Within r2SCAN+D3(BJ), the barium magnesium antimonide BaMg$_{2}$Sb$_{2}$ (I4/mmm) is found to have an onset of strong absorption (10 per μm) of 1.974 eV, a reflectance at 589 nm of 41.50 %, a refractive index at 589 nm of 4.427, an extinction coefficient at 589 nm of 0.903, a refractive index at 193 nm of 0.834 and an extinction coefficient at 193 nm of 2.121.
ordered CdSe$_{0.25}$Te$_{0.75}$ (R3m) was studied in GGA-PBEsol, where its onset of strong absorption (10 per μm) equals 2.027 eV, its reflectance at 589 nm equals 30.26 %, its refractive index at 589 nm equals 3.358, its extinction coefficient at 589 nm equals 0.518, its refractive index at 193 nm equals 1.407 and its extinction coefficient at 193 nm equals 2.257.
Within DD-PBE0, CsCN (R3m) is found to have an onset of strong absorption (10 per μm) of 9.573 eV, a reflectance at 589 nm of 4.235 %, a refractive index at 589 nm of 1.518, an extinction coefficient at 589 nm of 0.000, a refractive index at 193 nm of 1.618 and an extinction coefficient at 193 nm of 0.000.
BaPbTi2O6 (P4mm) (2 + 2 superlattice) was studied in HSE06 hybrid DFT, where its onset of strong absorption (10 per μm) equals 4.463 eV, its reflectance at 589 nm equals 15.93 %, its refractive index at 589 nm equals 2.328, its extinction coefficient at 589 nm equals 0.000, its refractive index at 193 nm equals 2.255 and its extinction coefficient at 193 nm equals 1.704.
Within HSE06 hybrid DFT, the potassium indium oxide KInO$_{2}$ (P6$_{3}$/mmc) is found to have an onset of strong absorption (10 per μm) of 4.799 eV, a reflectance at 589 nm of 8.580 %, a refractive index at 589 nm of 1.829, an extinction coefficient at 589 nm of 0.000, a refractive index at 193 nm of 2.024 and an extinction coefficient at 193 nm of 0.340.
the lanthanum potassium fluoride LaKF$_{4}$ (P4/mmm) was studied in HSE06 hybrid DFT, where its onset of strong absorption (10 per μm) equals 9.961 eV, its reflectance at 589 nm equals 3.822 %, its refractive index at 589 nm equals 1.486, its extinction coefficient at 589 nm equals 0.000, its refractive index at 193 nm equals 1.565 and its extinction coefficient at 193 nm equals 0.000.
ordered Sc$_{0.5}$In$_{0.5}$N (P-42$_{1}$m) ((2,2) superlattice) was studied in B1WC, where its onset of strong absorption (10 per μm) equals 3.572 eV, its reflectance at 589 nm equals 17.80 %, its refractive index at 589 nm equals 2.459, its extinction coefficient at 589 nm equals 0.000, its refractive index at 193 nm equals 2.661 and its extinction coefficient at 193 nm equals 1.794.
Experimentally, Si (Fd-3m) has a refractive index of 3.5 (mid-infrared). ST12 elemental silicon was studied in HSE06 hybrid DFT, where its onset of strong absorption (10 per μm) equals 2.396 eV, its reflectance at 589 nm equals 46.27 %, its refractive index at 589 nm equals 5.253, its extinction coefficient at 589 nm equals 0.064, its refractive index at 193 nm equals 1.109 and its extinction coefficient at 193 nm equals 3.034.
Within PBEsol+D3(BJ), ordered AlSb$_{0.5}$As$_{0.5}$ (Cmmm) ((3,3) superlattice) is found to have an onset of strong absorption (10 per μm) of 2.304 eV, a reflectance at 589 nm of 37.77 %, a refractive index at 589 nm of 4.173, an extinction coefficient at 589 nm of 0.247, a refractive index at 193 nm of 0.931 and an extinction coefficient at 193 nm of 2.427.
Within r2SCAN meta-GGA, Mg2C3 (C2/m) is found to have an onset of strong absorption (10 per μm) of 3.067 eV, a reflectance at 589 nm of 25.45 %, a refractive index at 589 nm of 3.036, an extinction coefficient at 589 nm of 0.000, a refractive index at 193 nm of 1.410 and an extinction coefficient at 193 nm of 1.115.
Y2TaNbO8 (I-4) (1 + 1 superlattice) was studied in HSE06 hybrid DFT, where its onset of strong absorption (10 per μm) equals 5.899 eV, its reflectance at 589 nm equals 12.26 %, its refractive index at 589 nm equals 2.078, its extinction coefficient at 589 nm equals 0.000, its refractive index at 193 nm equals 2.878 and its extinction coefficient at 193 nm equals 0.478.
Within PBEsol0, TiGeO4 (I41/a) is found to have an onset of strong absorption (10 per μm) of 5.063 eV, a reflectance at 589 nm of 14.67 %, a refractive index at 589 nm of 2.242, an extinction coefficient at 589 nm of 0.000, a refractive index at 193 nm of 2.837 and an extinction coefficient at 193 nm of 1.036.